SnNb(PO4)3 in R3c, (11-20)-oriented surface, terminated by 4 O over P and 2 P, from the bulk band edges
functional: HSE06
ionization potential: 11.81 eV